Task: estimate the HSE06+D3 result for β-HgI₂ (under 0.5 GPa).
Answer: theoretical smallest direct gap 3.183 eV
When HgI2 (red tetragonal, P42/nmc) at ambient pressure is measured, the band gap is 2.1 eV (300 K).

Task: estimate the mBEEF result for KCsSe in P4₂/mmc.
Answer: theoretical smallest direct gap 2.351 eV

Task: estimate the PBEsol+D3(BJ) result for Al₂B₂P₃As in P3m1 (sheared by +3% between the [0001] and [112̄0] axes) (remark: doubtful: the gap is so narrow that the bands may be crossed or inverted).
Answer: theoretical smallest direct gap 0.380 eV

Task: estimate the HSE06 result for BiK₂Cs in Fm3̄m.
Answer: theoretical smallest direct gap 0.926 eV

Q: What does PBE0 give for Al₂SiTe in I4̄2d (sheared by +1.5% between the [001] and [100] axes)?
A: The theoretical smallest direct gap is 2.214 eV, the energy relative to the unstrained cell is 0.765 meV/atom and the shear stress is 0.621 GPa.

Q: What does HSE06 give for ordered Mg₀.₈₇₅Cd₀.₁₂₅O in R3̄m?
A: The theoretical smallest direct gap is 4.104 eV.

Task: estimate the CAM-B3LYP result for AuLaPbSeTe₂ in Cmcm.
Answer: theoretical smallest direct gap 3.982 eV

Q: What does HSE12s give for CsGaC2S6 in R-3?
A: The theoretical smallest direct gap is 1.771 eV.

Task: estimate the B3PW91 result for Zn₂GeTe₄ in I4̄2m (uniaxial strain ∥ [100]: -0.75%).
Answer: theoretical smallest direct gap 2.099 eV

Task: estimate the GW (G₀W₀@r2SCAN) result for AlAg₂NaCl₆ in R3.
Answer: theoretical smallest direct gap 5.139 eV

Task: estimate the GW (G₀W₀@HSE06) result for ordered In₀.₅Al₀.₅P in P4̄m2 ((100)-plane biaxial strain: +3%).
Answer: theoretical smallest direct gap 2.066 eV
Experiment gives In0.5Al0.5P (alloy, F-43m) a smallest direct gap of 2.61 eV (film, 6e+17 carriers per cm³, p-type cladding layer in laser structure, photoreflectance).

Task: estimate the GW (G₀W₀@r2SCAN) result for SrPdF6 in Fm-3m (on the lattice of CaPdF6).
Answer: theoretical smallest direct gap 6.769 eV

Task: estimate the r2SCAN+D3(BJ) result for BiSb₃Se₂Te₄ in R3m.
Answer: theoretical smallest direct gap 0.272 eV

Task: estimate the LDA result for YLi₂RbCl₆ in R3̄ (under 6 GPa).
Answer: theoretical smallest direct gap 5.207 eV

Q: What does HSE06 give for α′-Ga₂S₃ in Cc (uniaxial strain ∥ [010]: -0.5%)?
A: The theoretical smallest direct gap is 2.924 eV, the energy relative to the unstrained cell is 0.095 meV/atom and the uniaxial stress, positive in tension is -0.265 GPa.
Experiment gives unstrained Ga2S3 (Cc) a band gap of 3.2 eV.

Task: estimate the r2SCAN+D3(BJ)-ATM result for Sr2ScO3Cl in P4/nmm (-3% uniaxial strain along [110]).
Answer: theoretical smallest direct gap 4.703 eV